DFT results

formula; case; theory; remark; relative energy with respect to the wurtzite phase [meV per formula unit]
zinc blende ZnO with Sr on 8.33% of the cation sites; stress-free, one quasi-random Zn44Sr4O48 cell; DFT-PBEsol; not checked against measurements; 18.1